Simulation summary

At the r2SCAN meta-GGA level, MgAl2SiAs4 (P-42m) shows a magnetic moment of 0.0 μB/atom. At the r2SCAN meta-GGA level, BaSrMgIrO6 (F-43m) shows a bulk modulus of 138 GPa. According to r2SCAN meta-GGA, ZnSnF4 (Pnna) has a formation energy of -2.5 eV/atom. At the r2SCAN+rVV10 level, Hg4Sb2ONF12 (F-43m) shows a density of 7.65 g/cm³, an energy above competing phases of 104 meV/atom, a cohesive energy of 3.14 eV/atom and a states at Fermi level of 0.08 per eV per atom. At the r2SCAN+rVV10 level, the (010) surface of LiGa6Si (Cmce) shows a surface energy of 0.9 J/m2. According to r2SCAN meta-GGA, PdIBr (R-3) has a formation energy of -0.3 eV/atom. At the r2SCAN meta-GGA level, Cd2Zn3InGa4As5S5 (Pmm2) shows a bulk modulus of 68 GPa. According to r2SCAN meta-GGA, Mn5Si3-type Zr5Si3 has a density of 5.81 g/cm³, an energy above competing phases of 22 meV/atom, a cohesive energy of 6.17 eV/atom and a states at Fermi level of 0.37 per eV per atom. Measurements on it find a density of 5.82 g/cm³.